DFT results

Q: What does DFT-r2SCAN give for ZnMgSi (No. 189)?
A: The DOS within ~0.2 eV of E_F is 0.264 states/eV per atom.

Task: estimate the r2SCAN+SOC result for TaMo5 (Cmmm).
Answer: DOS within ~0.2 eV of E_F 0.469 states/eV per atom